DFT results

We ran r²SCAN (our DFT code, unrelaxed) on the boron impurity occupying silicon site 1 in plane 3, surrounded by 4 Si, at an amorphous Ti0.50Si0.50 contact on silicon (sample 21) and found that its energy of segregation from the bulk is -0.354 eV and its electron SBH shift is 0.641 eV. When substitutional S on Si site 6 (4 Ti and 3 Si neighbours) in plane 1 of the a-Ti0.50Si0.50/Si contact (wide sample 4) is calculated with r²SCAN (VASP, relaxed), the energy of segregation from the bulk is -2.46 eV, the electron SBH shift is 0.196 eV and the excess volume introduced by the dopant is 3.07 Å^3. When the antimony impurity occupying silicon site 1 in plane 1, surrounded by 4 Si, at an amorphous Pt0.50Si0.50 contact on silicon (sample 1) is calculated with HSE06 with spin–orbit coupling, the energy of segregation from the bulk is -1.08 eV and the electron SBH shift is -0.355 eV. We ran r²SCAN (VASP, relaxed) on the phosphorus impurity occupying silicon site 1 in plane 1, surrounded by 4 Si, at an amorphous Zr0.50Si0.50 contact on silicon (sample 3) and found that its energy of segregation from the bulk is -0.616 eV, its electron SBH shift is -0.116 eV and its excess volume introduced by the dopant is 0.776 Å^3.